Calculated properties

PBEsol, with independent particles gives FeMgC2 [No. 38] (gap: HSE06, wavelength: 193, period: 100, width: 30, height: 150) an index of refraction of the film at 193 nm of 1.71 and an imaginary part of the film's refractive index at 193 nm of 1.27.

r²SCAN, with independent particles predicts that pilsenite (Bi4Te3) (gap: HSE06, wavelength: 193, period: 100, width: 30, height: 150) has an index of refraction of the film at 193 nm of 1.36 and an imaginary part of the film's refractive index at 193 nm of 1.09.

r²SCAN with the gap of G0W0@r²SCAN, with independent particles predicts that Ba2HfTiO6 [Fm-3m] (gap: G0W0, wavelength: 193, period: 100, width: 30, height: 150) has an index of refraction of the film at 193 nm of 1.81 and an imaginary part of the film's refractive index at 193 nm of 0.73.

r²SCAN+rVV10 with the gap of HSE06, with independent particles gives stannite-type SnCdCu2Te4 (gap: HSE06, wavelength: 193, period: 100, width: 30, height: 150) an index of refraction of the film at 193 nm of 1.93 and an imaginary part of the film's refractive index at 193 nm of 2.22.

r²SCAN+rVV10, with independent particles predicts that Pd5Se8 [F-43m] (gap: HSE06, wavelength: 193, period: 100, width: 30, height: 225) has an index of refraction of the film at 193 nm of 1.90 and an imaginary part of the film's refractive index at 193 nm of 0.96.

r²SCAN, with independent particles gives Pd7Sc3Si4 [No. 12] (gap: HSE06, wavelength: 193, period: 100, width: 30, height: 150) an index of refraction of the film at 193 nm of 1.70 and an imaginary part of the film's refractive index at 193 nm of 1.71.

PBEsol, with independent particles gives SnIn2Y [No. 123] (gap: HSE06, wavelength: 193, period: 100, width: 30, height: 150) an index of refraction of the film at 193 nm of 0.56 and an imaginary part of the film's refractive index at 193 nm of 2.22.

r²SCAN, with independent particles predicts that Ni2SrP4 [No. 70] (gap: HSE06, wavelength: 193, period: 100, width: 30, height: 300) has an index of refraction of the film at 193 nm of 1.97 and an imaginary part of the film's refractive index at 193 nm of 1.82.

PBEsol, with independent particles predicts that Al5Se8 [No. 216] (gap: HSE06, wavelength: 193, period: 100, width: 30, height: 150) has an index of refraction of the film at 193 nm of 2.43 and an imaginary part of the film's refractive index at 193 nm of 2.36.

PBEsol, with independent particles predicts that Pt4Y [No. 74] (gap: HSE06, wavelength: 193, period: 100, width: 30, height: 150) has an index of refraction of the film at 193 nm of 1.52 and an imaginary part of the film's refractive index at 193 nm of 2.14.

r²SCAN, with independent particles predicts that NiVSi [No. 62] (gap: HSE06, wavelength: 193, period: 40, width: 12, height: 150) has an index of refraction of the film at 193 nm of 1.89 and an imaginary part of the film's refractive index at 193 nm of 1.92.

r²SCAN, with independent particles predicts that FeMgLa2O6 [No. 12] (gap: own, wavelength: 193, period: 100, width: 30, height: 150) has an index of refraction of the film at 193 nm of 2.19 and an imaginary part of the film's refractive index at 193 nm of 0.96.

r²SCAN+U with the gap of HSE06, with independent particles predicts that Ti2VO5 [C2/c] (gap: HSE06, wavelength: 193, period: 100, width: 30, height: 200) has an index of refraction of the film at 193 nm of 2.19 and an imaginary part of the film's refractive index at 193 nm of 1.17.

r²SCAN, with independent particles gives Ga3Pt8La3 [No. 12] (gap: HSE06, wavelength: 193, period: 40, width: 12, height: 150) an index of refraction of the film at 193 nm of 1.56 and an imaginary part of the film's refractive index at 193 nm of 1.82.

r²SCAN+U with the gap of VASP's G0W0@r²SCAN, with independent particles predicts that spinel zinc manganite (gap: G0W0, wavelength: 193, period: 100, width: 30, height: 150) has an index of refraction of the film at 193 nm of 2.16 and an imaginary part of the film's refractive index at 193 nm of 1.22.

r²SCAN, with independent particles predicts that D019 InNi3 (gap: HSE06, wavelength: 193, period: 100, width: 30, height: 150) has an index of refraction of the film at 193 nm of 1.39 and an imaginary part of the film's refractive index at 193 nm of 1.81.

r²SCAN, with independent particles gives VCs2Cl6 [No. 225] (gap: own, wavelength: 193, period: 100, width: 30, height: 150) an index of refraction of the film at 193 nm of 1.36 and an imaginary part of the film's refractive index at 193 nm of 0.67.

r²SCAN, with independent particles predicts that Mg2TiO5B [No. 55] (gap: own, wavelength: 193, period: 100, width: 30, height: 150) has an index of refraction of the film at 193 nm of 2.16 and an imaginary part of the film's refractive index at 193 nm of 0.37.

PBEsol, with independent particles predicts that Ga2Ag4La [No. 65] (gap: HSE06, wavelength: 193, period: 100, width: 30, height: 150) has an index of refraction of the film at 193 nm of 0.92 and an imaginary part of the film's refractive index at 193 nm of 1.76.

r²SCAN+U with the gap of HSE06, with independent particles gives NbGaSr2O6 [No. 87] (gap: HSE06, wavelength: 193, period: 100, width: 30, height: 175) an index of refraction of the film at 193 nm of 2.16 and an imaginary part of the film's refractive index at 193 nm of 1.23.

r²SCAN with the gap of VASP's G0W0@r²SCAN, with independent particles gives Zn2VO4 [Imma] (gap: G0W0, wavelength: 193, period: 100, width: 30, height: 150) an index of refraction of the film at 193 nm of 2.37 and an imaginary part of the film's refractive index at 193 nm of 0.90.

r²SCAN with the gap of G0W0@r²SCAN, with independent particles gives Al3CoO6 [No. 146] (gap: G0W0, wavelength: 193, period: 100, width: 30, height: 150) an index of refraction of the film at 193 nm of 1.97 and an imaginary part of the film's refractive index at 193 nm of 1.05.

r²SCAN, with independent particles gives L21 GaFeCo2 (gap: HSE06, wavelength: 193, period: 100, width: 30, height: 150) an index of refraction of the film at 193 nm of 1.71 and an imaginary part of the film's refractive index at 193 nm of 1.54.

r²SCAN, with independent particles gives Al4FeSm [No. 11] (gap: HSE06, wavelength: 193, period: 100, width: 30, height: 150) an index of refraction of the film at 193 nm of 1.06 and an imaginary part of the film's refractive index at 193 nm of 2.38.

r²SCAN+rVV10, with independent particles gives Sc2Te3 (scandium(III) telluride) [No. 12] (gap: own, wavelength: 193, period: 100, width: 30, height: 150) an index of refraction of the film at 193 nm of 1.62 and an imaginary part of the film's refractive index at 193 nm of 1.43.

r²SCAN+U with the gap of VASP's G0W0@r²SCAN, with independent particles predicts that CuMnO2 [C2/m] (gap: G0W0, wavelength: 193, period: 100, width: 30, height: 150) has an index of refraction of the film at 193 nm of 1.72 and an imaginary part of the film's refractive index at 193 nm of 1.65.

r²SCAN, with independent particles gives BiRhBa [No. 12] (gap: HSE06, wavelength: 193, period: 40, width: 12, height: 150) an index of refraction of the film at 193 nm of 1.52 and an imaginary part of the film's refractive index at 193 nm of 1.84.

r²SCAN, with independent particles predicts that CuAsO4 [No. 15] (gap: own, wavelength: 193, period: 100, width: 30, height: 150) has an index of refraction of the film at 193 nm of 1.78 and an imaginary part of the film's refractive index at 193 nm of 0.58.

r²SCAN+U, with independent particles gives alpha-MnMoO4 [C2/m] (gap: own, wavelength: 193, period: 100, width: 30, height: 150) an index of refraction of the film at 193 nm of 1.79 and an imaginary part of the film's refractive index at 193 nm of 1.03.

PBEsol, with independent particles predicts that GaPd5P [No. 123] (gap: HSE06, wavelength: 193, period: 100, width: 30, height: 150) has an index of refraction of the film at 193 nm of 1.77 and an imaginary part of the film's refractive index at 193 nm of 1.61.

r²SCAN+rVV10, with independent particles gives Y5Se7 [No. 12] (gap: HSE06, wavelength: 193, period: 40, width: 12, height: 150) an index of refraction of the film at 193 nm of 2.00 and an imaginary part of the film's refractive index at 193 nm of 1.91.

r²SCAN+rVV10, with independent particles predicts that NiSc2As [No. 11] (gap: HSE06, wavelength: 193, period: 100, width: 30, height: 150) has an index of refraction of the film at 193 nm of 1.58 and an imaginary part of the film's refractive index at 193 nm of 1.83.